Computed values

- (010)-oriented orthorhombic Ta3CN2 surface (No. 40), 4.5 Å film: GGA-PBE electron work function 4.57 eV
- (010)-oriented orthorhombic NiSi surface (No. 59), 9.8 Å film: PW91 Fermi-level density of states 0.370 states/eV per atom